r2SCAN with HSE06's shift run on a-(SiO2)0.667(CaO)0.148(ZnO)0.127(B2O3)0.058 (remark: a learned potential made the glass) finished: calculated band gap energy by the Tauc method = 5.95 eV, index of refraction at 633 nm = 1.548
DFT (r2SCAN) run on a-(ZnO)0.67(WO3)0.2(GeO2)0.08(MgO)0.05 (remark: a learned potential made the glass) finished: static dielectric constant ε_0 = 11.5
DFT (r2SCAN) run on amorphous Ni50Ta15B35 alloy (remark: a learned potential made the glass) finished: mass density = 10.06 g/cm3, mean coordination = 11.4, mean bond distance = 2.392 Å, formation energy relative to the pure elements = -0.229 eV/atom
r2SCAN with HSE06's shift run on glassy Si-B-O-N (cation ratio Si:B = 54:46, N/(N+O) = 0.38) (remark: a learned potential made the glass) finished: calculated band gap energy by the Tauc method = 5.14 eV, index of refraction at 633 nm = 1.651
r2SCAN+rVV10 run on amorphous Sb8Te64S28 (remark: a learned potential made the glass) finished: mass density = 5.063 g/cm3, tensile modulus = 18.7 GPa, mean coordination = 2.25, mean bond distance = 2.664 Å, formation energy relative to the pure elements = 0.0725 eV/atom
r2SCAN+rVV10 run on a-Si33N27O10H30 (mass density 2.539 g cm⁻³) (remark: a learned potential made the glass) finished: tensile modulus = 121 GPa, mean bond distance = 1.722 Å, formation energy relative to the pure elements = -0.949 eV/atom, hydrostatic stress (compression positive) = 5.6 GPa
DFT (r2SCAN) run on amorphous Co74B26 alloy (remark: a learned potential made the glass) finished: mass density = 8.209 g/cm3, mean coordination = 12.1, mean bond distance = 2.367 Å, formation energy relative to the pure elements = 0.00613 eV/atom
r2SCAN+rVV10 run on a-(B2O3)0.274(SiO2)0.408(ZnO)0.318 (remark: a learned potential made the glass) finished: mass density = 2.791 g/cm3, tensile modulus = 51.1 GPa, cation coordination number (mean) = 3.67, mean bond distance = 1.635 Å, formation energy relative to the pure elements = -2.48 eV/atom
r2SCAN+rVV10 run on amorphous Si75B15Al10 oxynitride with 49% N (remark: a learned potential made the glass) finished: mass density = 2.618 g/cm3, tensile modulus = 147 GPa, cation coordination number (mean) = 3.83, mean bond distance = 1.672 Å, formation energy relative to the pure elements = -1.91 eV/atom
r2SCAN+rVV10 run on a-Si49N51 (at.%, mass density 2.551 g cm⁻³) (remark: a learned potential made the glass) finished: tensile modulus = 187 GPa, mean coordination = 3.45, mean bond distance = 1.832 Å, formation energy relative to the pure elements = -0.839 eV/atom, hydrostatic stress (compression positive) = -6.5 GPa
r2SCAN+rVV10 run on amorphous Ti87Si13 oxide (remark: a learned potential made the glass) finished: mass density = 3.693 g/cm3, tensile modulus = 117 GPa, cation coordination number (mean) = 5.43, mean bond distance = 1.912 Å, formation energy relative to the pure elements = -3.23 eV/atom
r2SCAN+rVV10 run on a-As22Te49S29 (remark: a learned potential made the glass) finished: mass density = 4.686 g/cm3, tensile modulus = 18.3 GPa, mean coordination = 2.33, mean bond distance = 2.547 Å, formation energy relative to the pure elements = 0.0507 eV/atom
r2SCAN+rVV10 run on a-(TiO2)0.718(Nb2O5)0.192(Bi2O3)0.09 (remark: a learned potential made the glass) finished: mass density = 4.985 g/cm3, tensile modulus = 100 GPa, cation coordination number (mean) = 5.84, mean bond distance = 2.028 Å, formation energy relative to the pure elements = -2.93 eV/atom
r2SCAN+rVV10 run on glassy indium tin gallium oxide (In0.54Sn0.25Ga0.21O1.625) (remark: a learned potential made the glass) finished: mass density = 6.543 g/cm3, tensile modulus = 119 GPa, cation coordination number (mean) = 5.50, mean bond distance = 2.092 Å, formation energy relative to the pure elements = -1.83 eV/atom
DFT (r2SCAN) run on amorphous Zr50W22B28 alloy (remark: a learned potential made the glass) finished: mass density = 8.785 g/cm3, mean coordination = 11.5, mean bond distance = 2.868 Å, formation energy relative to the pure elements = -0.104 eV/atom
DFT (r2SCAN) run on a-Si25B20C35N20 (at.%, mass density 2.934 g cm⁻³) (remark: a learned potential made the glass) finished: static dielectric constant ε_0 = 11.9
r2SCAN+rVV10 run on amorphous As10Se90 (remark: a learned potential made the glass) finished: mass density = 4.225 g/cm3, tensile modulus = 12.4 GPa, mean coordination = 2.10, mean bond distance = 2.377 Å, formation energy relative to the pure elements = 0.0618 eV/atom
r2SCAN+rVV10 run on a-(ZnO)0.77(GeO2)0.23 (remark: a learned potential made the glass) finished: mass density = 5.264 g/cm3, tensile modulus = 83.8 GPa, cation coordination number (mean) = 4.24, mean bond distance = 1.936 Å, formation energy relative to the pure elements = -1.63 eV/atom
r2SCAN+rVV10 run on amorphous Sb30Ge15As5Se50 (remark: a learned potential made the glass) finished: mass density = 5.044 g/cm3, tensile modulus = 21.8 GPa, mean coordination = 2.70, mean bond distance = 2.580 Å, formation energy relative to the pure elements = -0.133 eV/atom
r2SCAN+rVV10 run on a-C (mass density 3.219 g cm⁻³) (remark: a learned potential made the glass) finished: tensile modulus = 827 GPa, mean coordination = 3.80, mean bond distance = 1.531 Å, formation energy relative to the pure elements = 0.580 eV/atom, hydrostatic stress (compression positive) = 7.0 GPa
r2SCAN+rVV10 run on a-Ge24Sb36Se40 (remark: a learned potential made the glass) finished: mass density = 5.273 g/cm3, tensile modulus = 27.7 GPa, mean coordination = 2.89, mean bond distance = 2.620 Å, formation energy relative to the pure elements = -0.0658 eV/atom
r2SCAN+rVV10 run on amorphous Sb28Te44Se28 (remark: a learned potential made the glass) finished: mass density = 5.571 g/cm3, tensile modulus = 20.0 GPa, mean coordination = 2.51, mean bond distance = 2.766 Å, formation energy relative to the pure elements = -0.0428 eV/atom
a learned potential run on a-Ge19Sb8Te8.8S64.2 finished: mass density = 3.093 g/cm3, total atom concentration = 33.68 atoms/nm³
r2SCAN with HSE06's shift run on a-Sn8Ge20Sb42Se30 (remark: a learned potential made the glass; this method failed a lab check: Tauc gap, between like materials) finished: calculated band gap energy by the Tauc method = 0.297 eV